DFT results

- Hf$_{6}$WZn$_{5}$ [Cmmm, #65]: r²SCAN Hf 5d projected DOS at the Fermi level (states/eV per Hf atom) 0.95, W 5d projected DOS at the Fermi level (states/eV per W atom) 0.28, Zn 3d projected DOS at the Fermi level (states/eV per Zn atom) 0.018
- CoIrNb$_{2}$Sn$_{2}$ [Pm, #6]: r²SCAN DOS effective mass m$_{d}$* of the conduction band 0.70 m0, 300 K effective density of conduction-band states N$_{C}$ 1.5e+19 cm⁻³, spacing of the two lowest CBs 0.00 eV, effective mass of a hole (m*$_{h}$) 1.2 m0, hole density-of-states effective mass 2.4 m0, effective valence band density of states (300 K) 9.5e+19 cm⁻³
- Se$_{2}$Ta$_{3}$ [Aem2, #39]: r²SCAN+rVV10 hole effective mass along the c axis 0.41 m0, hole effective mass along [100] 0.99 m0, hole effective mass along [010] 2.3 m0
- LiCu2Se2 [P-3m1]: r²SCAN asymmetry parameter of the electric field gradient at Se 0.00
- MgNSnY$_{2}$ [P4/mmm, #123]: r²SCAN (ρλ)_max (worst transport axis) 19.6 ×10⁻¹⁶ Ω m²
- ZrNb5C5 [C2/m]: r²SCAN second-order elastic constant C$_{11}$ 500 GPa, second-order elastic constant C$_{12}$ 118 GPa, second-order elastic constant C$_{13}$ 162 GPa, second-order elastic constant C$_{22}$ 544 GPa, second-order elastic constant C$_{23}$ 114 GPa, second-order elastic constant C$_{33}$ 501 GPa
- MgFe3(P2O7)2 [P21/c]: r²SCAN+U energy separation between the spin-up and spin-down valence band maxima 0.80 eV, absolute difference between majority- and minority-spin CBM energies 0.47 eV
- NaErP4O12 [P21/c]: r²SCAN shifted to the HSE06 gap refractive index n along [010] at λ = 589 nm 1.60, RI at 589 nm (along a) 1.60, refractive index at 589 nm normal to the ab plane 1.63
- MnNb$_{3}$O$_{6}$ [C2/m, #12]: r²SCAN+U Pugh's ratio B/G 2.32, longitudinal speed of sound 7.12 km s⁻¹, shear sound velocity 3.73 km s⁻¹, mean acoustic wave velocity 4.17 km s⁻¹, θ$_{Debye}$ 545 K, minimal lattice thermal conductivity (k$_{min}$) 1.6 W/m·K
- AuBaMg$_{3}$ [P2$_{1}$/m, #11]: r²SCAN electric field gradient V$_{zz}$ at Ba -4.98 ×10²¹ V/m², asymmetry parameter of the electric field gradient at Ba 0.07, modulus of the barium nuclear quadrupole coupling e²Qq/h 28.4 MHz, highest-frequency Ba NQR line 14.2 MHz
- L12 NbRh$_{3}$: r²SCAN K$_{0}$ 274 GPa
- La$_{3}$Tl [Pm-3m, #221]: r²SCAN net spin moment 0.3 μB/atom
- Li$_{2}$O$_{6}$SnTe [Pnn2, #34]: r²SCAN number of electrons in occupied 5p states per Te atom 1.3, barycentre of the filled part of the Te 5p band referenced to the valence band edge E$_{v}$ -5.14 eV, number of electrons in occupied 2p states per O atom 5.1, barycentre of the filled part of the O 2p band referenced to the valence band edge E$_{v}$ -2.27 eV
- C$_{18}$H$_{14}$Cl$_{2}$N$_{2}$Zn [P-1, #2]: r²SCAN+rVV10 effective electron mass at 17° to the [1−11] direction 6.4 m0, effective electron mass at 19° to the [10−1] direction 18 m0, conduction-band effective mass at 19° to the b direction 19 m0
- Ca$_{3}$In$_{2}$Ni$_{7}$ [R-3m, #166]: r²SCAN interband imaginary permittivity ε″ at 3 eV 9.2, interband imaginary permittivity ε″ at 5 eV 4.2
- Br$_{4}$SrZn [I4$_{1}$/a, #88]: r²SCAN+rVV10 mean net atomic charge of Sr from Bader analysis 1.61 e, mean net atomic charge of Zn from Bader analysis 1.07 e, mean net atomic charge of Br from Bader analysis -0.67 e
- LiSrIrF6 [P312]: r²SCAN + spin-orbit coupling spin-orbit split-off energy 0.76 eV, VB spin splitting 14 meV, valence-band spin-splitting strength α$_{v}$ 0.07 eV Å, spin splitting of the conduction band 51 meV
- Rb2AgAlAs2 [Ibam]: HSE computed E$_{g}$ (direct) 1.43 eV, computed band gap with SOC 1.37 eV
- ScPt2Al [Pmmm]: r²SCAN computed band gap with SOC 0.00 eV
- Ag$_{2}$AuPt [R-3m, #166]: r²SCAN shear modulus of elasticity 42.1 GPa, Young's modulus 116 GPa, Poisson's ratio σ 0.37, density 15.2 g/cc, hydrostatic bulk modulus 153 GPa, universal elastic anisotropy (A$_{U}$) 1.3
- Ba$_{3}$Sb$_{4}$Sc$_{2}$ [C2/m, #12]: r²SCAN+rVV10 E$_{hull}$ 74 meV/atom, cohesive energy of the solid 4.08 eV/atom, density 4.90 g/cc, DFT+SOC formation energy -1.164 eV/atom
- C$_{14}$H$_{18}$N$_{4}$O$_{3}$ [P-1, #2]: r²SCAN+rVV10 shifted to the HSE06 gap direct absorption onset at α = 1 μm⁻¹ 4.35 eV, computed absorption threshold measured from the band-gap energy 0.03 eV, direct absorption onset at α = 10 μm⁻¹ 4.46 eV, direct absorption coefficient at 589 nm 0.00 per μm, limiting efficiency of a 0.5-micrometre-thick solar cell based on the direct absorption spectrum 0.0 %
- Co$_{6}$CrV [P-6m2, #187]: r²SCAN K$_{0}$ 181 GPa
- CCoNiY$_{2}$ [P4/mmm, #123]: r²SCAN σ$_{abs}$/V for a small spherical nanoparticle in water at λ = 400–700 nm 18 μm²/μm³, σ$_{abs}$/V for a small spherical nanoparticle in water at λ = 700–1350 nm 7.0 μm²/μm³